DFT results

Task: estimate the HSE06 hybrid DFT result for beta-Nb₂C(10-10) surface (10.9 Å thick film).
Answer: density of states within about 0.2 eV of the Fermi level 0.402 states/eV per atom

Task: estimate the r2SCAN meta-GGA result for a slab cut parallel to the (110) plane of Zr₄N (about 11 Å thick, with tin in place of the outermost zirconium).
Answer: density of states within about 0.2 eV of the Fermi level 0.486 states/eV per atom

Task: estimate the HSE06 hybrid DFT result for a (110) film of MgHfZrAg (about 9 Å thick, with Zn for the outermost Ag).
Answer: density of states within about 0.2 eV of the Fermi level 0.583 states/eV per atom

Task: estimate the r2SCAN meta-GGA result for a slab cut parallel to the (010) plane of Sr₄RhAg (slab thickness of about 14 Å, indexed in the ordered cell, Sr atoms nearest the surface replaced with Ca).
Answer: density of states within about 0.2 eV of the Fermi level 0.629 states/eV per atom

Task: estimate the HSE12 result for CoMoP₂ (P6₃/mmc) (remark: doubtful).
Answer: density of states within about 0.2 eV of the Fermi level 0.344 states/eV per atom

Q: What does HSE06 hybrid DFT give for Co₅NiGa₆(010) surface (Cmmm) (6.0 Å thick film)?
A: The density of states within about 0.2 eV of the Fermi level is 0.281 states/eV per atom, the spin polarisation near the Fermi level is 8.18 % and the largest spin moment on one atom is 1.743 μB.

Task: estimate the r2SCAN meta-GGA result for ScPd₂Cu(100) surface (I4/mmm) (4.0 Å thick film).
Answer: density of states within about 0.2 eV of the Fermi level 0.577 states/eV per atom

Task: estimate the r2SCAN meta-GGA result for the (110) surface of CaAuZn3 (Cmcm) (5.1 Å film) (remark: doubtful).
Answer: density of states within about 0.2 eV of the Fermi level 0.449 states/eV per atom